Computed values

When YV2Sn2 (I4/mmm) is calculated with PBEsol, the lowest optical phonon frequency at Γ (imaginary shown as negative) is 64.37 cm^-1.